Calculated properties

Calculations on γ-indium(II) selenide (uniaxial [1-100] strain of +2%) with HSE06+D3 yield a V/N of 30 A^3/atom.